## amorphous InGaZnO4 of low density (4.75 g/cm³), Zn atom (bonded to 4 O; 3.31 Å from the defect) at interstitial H (charge -1; as H on metal; nearest metals Ga at 1.6 Å, In at 2.3 Å, Zn at 2.7 Å, Ga at 3.0 Å and Ga at 3.0 Å)
r2SCAN results
remark: not checked against measurements; a learned potential made the glass; usually not the lowest form at this charge; includes a lasting rearrangement of the glass; without the cell's charged background, about 0.2 eV higher per unit of positive charge; with the core hole its sign may differ
Zn 1s BE shift (initial state only) vs. mean Zn BE of the defect-free film: -0.33 eV
initial-state chemical shift of the Zn 1s XPS binding energy from the same atom's defect-free value: -0.68 eV